First-principles data

[transition-state theory on HSE06-D3(BJ)//r²SCAN+rVV10] methylated a-SiO2 slab modeling SiOCH, bearing 2.8 Si-CH3 groups and 1.4 OH groups per nm², H2 adsorbed on a full inhibitor layer of acetic acid (bound by AcOH + OH* → C2H3O2* + H2O; 0.7 per nm²), 1.45 nm² supercell, gas pressure 10 Pa (remark: r2SCAN+rVV10 missed its lab check on layers' densities and losses; one patch of a glass that a learned potential made; the slab may have a lower form): log10(equilibrium coverage) of the molecularly adsorbed species at 250 °C, as a fraction of sites and with reactions neglected = -7.2
[transition-state theory on ωB97M-V//r²SCAN+rVV10] amorphous Si3N4 with 4.3 NH2 and 4.3 NH per nm², p-toluidine adsorbed, 1.16 nm² cell, gas at 10 Pa (remark: not checked against measurements; one patch of a glass that a learned potential made; the slab has a lower form): log10(equilibrium coverage) of the molecularly adsorbed species at 250 °C, as a fraction of sites and with reactions neglected = -5.6
[transition-state theory on optB88-vdW//r²SCAN+rVV10] bare tungsten(110), tetrakis(dimethylamido)hafnium adsorbed on a full inhibitor layer of N,N-dimethylaniline (bound by PhNMe2 → C8H10N* + ½ H2; 2.0 per nm²), less one molecule per cell,, 1.48 nm² supercell, gas pressure 10 Pa (remark: not checked against measurements; with estimated vibrations): log10(equilibrium coverage) of the molecularly adsorbed species at 250 °C, as a fraction of sites and with reactions neglected = -10.0